Calculations on a (11-20)-oriented CuGaTe₂ surface (space group P3m1, trigonal) (6.4 Å thick) with HSE06 hybrid DFT (remark: doubtful: this k-mesh is coarse for a metal) yield an ionization energy of 5.43 eV.
With r2SCAN+D3(BJ), we obtain for a sheet of NbTeI₃ (space group P2/c, monoclinic) (2 monolayers) an ionization energy of 5.29 eV.